Task: estimate the OFR2 result for Ba3SrTaNbO9 in P3m1.
Answer: CBM effective mass 0.97 m_0

Task: estimate the PBEsol result for AgAs4CuNa10 in P2/m.
Answer: CBM effective mass 0.13 m_0

Task: estimate the MGGAC result for InLiMgO3 in Imm2.
Answer: CBM effective mass 0.34 m_0

Q: What does PBEsol give for Al3AsSb2 in P63mc (remark: doubtful: the gap is so narrow that the bands may be inverted)?
A: The CBM effective mass is 0.10 m_0.